HSE06 on r2SCAN geometries predicts that a Zn atom (bonded to 4 O at 1.93 to 2.04 Å) in amorphous InGaZnO4 (cooled at 270 K/ps) (defect-free, quenched sample 2) (remark: such values missed their lab check; a learned potential made the glass) has a C_Q(⁶⁷Zn) of -23.0 MHz.